DFT results

At the HLE17 level, the (100) surface of ZrTaC2 (space group P4/nmm) (9.6 Å film) shows a work function of 4.01 eV.
According to HSE, Ag$_{2}$Au$_{8}$Cr(100) surface (space group No. 2) (9.8 Å film) (remark: not the ground state) has a work function of 4.75 eV.
According to r2SCAN+D3(BJ)+SOC, Ti$_{2}$Zr$_{3}$N$_{5}$(010) surface (space group No. 71) (6.7 Å film) has a work function of 2.26 eV.
At the r²SCAN level, a (101)-oriented film of Co$_{2}$MoTi$_{3}$ (about 9 Å thick ({310} on the underlying cubic axes), with Ru for the outermost Co) (remark: doubtful) shows a work function of 3.95 eV.
At the GGA-PBEsol level, In$_{2}$Pt$_{3}$Sb(010) surface (space group No. 63) (10.6 Å film) shows a work function of 4.36 eV.
At the GGA-PBEsol level, Pd$_{2}$SeS$_{3}$(100) surface (space group No. 4) (11.5 Å film) shows a work function of 4.65 eV.
At the r2SCAN+rVV10 level, GaNi$_{2}$S$_{3}$(010) surface (space group No. 9) (5.4 Å film) shows a work function of 5.61 eV.
According to r2SCAN+SOC, Al$_{2}$AgTi(100) surface (space group No. 119) (7.8 Å film) has a work function of 4.20 eV.
At the rMS-RPBEl level, Al$_{2}$AuZr(001) surface (space group No. 63) (13.4 Å film) shows a work function of 4.15 eV.
At the r2SCAN+SOC level, Ga$_{4}$ZnMg$_{5}$(110) surface (space group No. 123) (9.3 Å film) (remark: doubtful: the cells may differ in a second way, such as a distortion that only some of them made, so their differences needn't come from the stated change) shows a work function of 3.90 eV.
At the r²SCAN level, AgRuO$_{4}$(010) surface (space group No. 2) (9.6 Å film) shows a work function of 5.60 eV.
According to HSE, CoRhLa$_{6}$(10$\bar{1}$0) surface (space group No. 148) (9.7 Å film) has a work function of 2.64 eV.
At the optPBE-vdW level, Ni$_{2}$Y$_{3}$Si$_{2}$(010) surface (space group No. 71) (10.1 Å film) shows a work function of 3.86 eV.
According to r2SCAN+rVV10, an isolated sheet of TiHf$_{2}$Se$_{4}$Te$_{2}$ (space group No. 8) (2 layers) (remark: doubtful) has a work function of 5.13 eV.
At the GGA-PBEsol level, the (100) surface of Rh6CoPt2 (space group C2/m) (21.6 Å film) shows a work function of 4.90 eV.
At the SCAN+rVV10 level, IrZrAs(10$\bar{1}$0) surface (space group No. 189) (22.7 Å film) shows a work function of 3.73 eV.